Simulation summary

InAlSb₂ (space group P3m1) by SCAN -> V/N 31.9 Å3/atom
CuAgGa₄As₂Te₄ (space group C222) by WC -> V/N 26.8 Å3/atom